| crystal | space group | case | theory | remark | result | experiment |
|---|---|---|---|---|---|---|
| triclinic MoW3V3 | P-1 | Re at the Mo position, 1 in every 4 substituted | DFT-LDA | doubtful: it includes the strain energy of another functional's geometry | substitution energy -0.5 eV | - |
| PbSn4S5 | I4 | neutral Sn-on-S antisite (next to 1 Pb and 5 Sn), 30-atom cell, from the pure elements | revTPSS | doubtful: it includes the strain energy of another functional's geometry | energy of formation 1.9 eV | - |
| monoclinic As2S5 | C2/c | Sn at the As position, 1 in every 8 substituted | r²SCAN+D3(BJ) | - | length of lattice vector a 14.47 angstrom; lattice parameter b 8.507 angstrom; c lattice constant 6.376 angstrom; average bond length at the dopant site (3 nearest neighbors) 2.456 angstrom; ΔV/V (per-atom volumes) 2.209 % | - |
| triclinic Sn3Ti2SSe9 | P1 | neutral Se vacancy defect (site 7 of 9), 30 atoms per supercell | rVV10 | - | DOS near E_F (about ±0.4 eV) 0.290 states/eV per atom | - |
| PdZnIn4 | P4/mmm | (101) surface, 11.1 Å film | DFT (PBEsol) | - | DOS near E_F (about ±0.2 eV) 0.431 states/eV per atom | - |
| tetragonal Hf3Ti4C3N4 | I4mm | - | DFT (PBEsol) | - | DOS near E_F (about ±0.4 eV) 0.317 states/eV per atom | - |
| monoclinic PdTe2O5 | C2/c | Se at the Te position, 1 in every 8 substituted | vdW-DF3-opt1 | - | calculated largest gap near E_F 0.701 eV; calculated HOMO-LUMO gap 0.701 eV | - |
| MgGa2Al2 | I4/mmm | (100) surface, 10.3 Å film | HSE06 hybrid DFT | doubtful | DOS near E_F (about ±0.2 eV) 0.322 states/eV per atom | - |
| hexagonal Zn3Ni2Ca | P6/mmm | Cu at the Ni position, 1 in every 12 substituted | HSE06 hybrid DFT | - | DOS near E_F (about ±0.4 eV) 0.365 states/eV per atom | - |
| rhombohedral CrNaSe2(11-20) slab | R3m | 5.6 Å slab | SevenNet-0 (machine-learned potential) | - | γ_surf 0.6 J/m2 | - |
| hexagonal GaAgSc | P6_3/mmc | Ta at the Sc position, 1 in every 12 substituted | r2SCAN meta-GGA | - | substitution energy 1.6 eV | - |
| Mg2HfPd9 | P4/mmm | Zn substituting for Mg, 1 in 4 | optB86b-vdW | - | DOS near E_F (about ±0.4 eV) 0.791 states/eV per atom | - |
| trigonal HgCdMgS3 | P3m1 | Cu at the Hg position (site 2 of 2), 1 in every 6 substituted | r²SCAN+D3(BJ) | doubtful: the moment doesn't fit the electron count, so bands are partly filled on this k-mesh | calculated largest gap near E_F 0.827 eV; calculated HOMO-LUMO gap 0.000 eV | - |
| tetragonal Sn6Ir4Zr(001) slab | I-42m | 9.6 Å slab | DFT-LDA | - | DOS near E_F (about ±0.2 eV) 0.503 states/eV per atom | - |
| orthorhombic Sc2S3(010) slab | Fddd | 5.1 Å slab | vdW-DF3-opt1 | - | ionization potential 5.9 eV | - |
| rhombohedral HfSHBr | R3m | 2D sheet, 1L | MS1 | doubtful: it includes the strain energy of another functional's geometry | formation energy from the elements -1.2 eV atom⁻¹ | - |
| monoclinic Ag6RbCsTe4 | C2/m | - | HSE06 hybrid DFT | - | average distance from Te to its 3 nearest neighbors 2.671 angstrom | - |
| tetragonal Pd5Sc4Ca(110) slab | P4/mmm | 7.0 Å slab | HSE06 hybrid DFT | - | workfunction 3.4 eV | - |
| chalcopyrite ZnGeAs2 | I-42d | - | mBJ | - | calculated largest gap near E_F 1.111 eV; calculated HOMO-LUMO gap 1.111 eV | band gap 1.15 eV (chalcopyrite, 300 K) |
| orthorhombic Co2NbScSb2(100) slab | Pmn2_1 | 10.5 Å slab | r²SCAN+rVV10 | - | calculated lowest direct band-gap energy E_dir 0.156 eV | - |
| trigonal NbAlCN | P3m1 | Mo at the Nb position (next to 1 C and 4 N), 1 in every 12 substituted | rev-vdW-DF2 | doubtful: it includes the strain energy of another functional's geometry | substitution energy 1.2 eV | - |
| LaAg2AlIn | P4/mmm | - | r2SCAN meta-GGA | - | length of lattice vector a 4.613 angstrom; c lattice constant 10.85 angstrom; ρ 7.140 g/cm^3; mean nearest-neighbour (NN) spacing 2.815 angstrom; average distance from Al to its 5 nearest neighbors 2.616 angstrom | - |
| SrPd2Si2 | I4/mmm | (100) surface, 8.5 Å film | HSE06 hybrid DFT | - | workfunction 3.8 eV | - |
| monoclinic Mg2GeSi2O8 | C2/m | neutral Mg vacancy defect, pure-element reservoirs, 26-atom supercell | DFT (PBEsol) | - | energy of formation 8.9 eV | - |